Calculated properties

When KCuZrTeSe2 in Pnma, No. 62 is calculated with r2SCAN meta-GGA, the mass per unit volume is 4.95 g/cm^3, the energy relative to the most stable decomposition products is -15 meV atom⁻¹ and the crystal binding energy relative to isolated atoms is 4.18 eV/atom.
In experiments on Sr2Fe2O5 (Pnma), the ordered moment is 4.5 μB (for Fe, 77 K). When brownmillerite Sr2Fe2O5 in Ima2, No. 46 is calculated with r2SCAN+U, the highest magnetic moment on any atom is 3.89 Bohr magnetons, the saturation magnetic polarisation Js is 0.00 T and the magnetic energy difference ΔE = E_other − EFM (lowest-energy other order) is -238.4 meV per magnetic atom.
We ran r2SCAN+rVV10 on a (0001)-oriented TlAsO3 surface in R-3, No. 148 and found that its IE (semilocal DFT) is 5.22 eV and its semi-local DFT electron affinity (EA) is 2.43 eV.
We ran r2SCAN meta-GGA on a (105)-oriented YbTi8O6 surface in C2/m, No. 12 and found that its electron work function is 3.4 eV.
When Hg4CdS5 in R3m, No. 160 is calculated with HSE06+D3, the heat of formation is -0.3 eV/atom.
We ran HSE06 hybrid DFT on Ir5PtIn3SnS4 in P2, No. 3 and found that its heat of formation is -0.5 eV/atom.
We ran r2SCAN meta-GGA on a (100)-oriented spinel CdAl2S4 surface in Fd-3m, No. 227 and found that its surface formation energy is 0.7 J/m².
We ran r2SCAN meta-GGA on a (001)-oriented CaAlCrO4 surface in Pnma, No. 62 and found that its surface formation energy is 1.8 J/m².